1. ordered Cd0.75Zn0.25Se (space group P3m1, #156), arsenic substitutional on selenium (site 1 of 4), 6.25% As substitution: DFT-PBEsol lattice parameter a 4.187 Å, lattice parameter c 13.96 Å, average distance from the dopant site to its 4 nearest neighbors 2.571 Å, relative change in volume per atom -0.277 %